First-principles data

tetragonal Ti2Ca5N10 (I4/mmm, no. 139) by DFT (r2SCAN) => magnetic moment per atom 0.12 μ_B/atom
Cu2TiGa (Fm-3m) by DFT (r2SCAN) => magnetic moment per atom 0.00 μ_B/atom